compound; system; theory; remark; isotropic part of the ²⁵Mg hyperfine tensor [MHz]; anisotropic ²⁵Mg hyperfine coupling constant b (A∥ = a + 2b) [MHz]
periclase (MgO); complex formed by Ga on the Mg site and a Mg-site vacancy, charge +2, spin 3/2, about C2v symmetry, nucleus: Mg with 6 O at 2.00 to 2.23 Å, 2.23 Å from the atom with the most spin, mean of 2 alike; r2SCAN on HSE06 geometries; the isotropic part lacks core polarization; 1.53; -0.22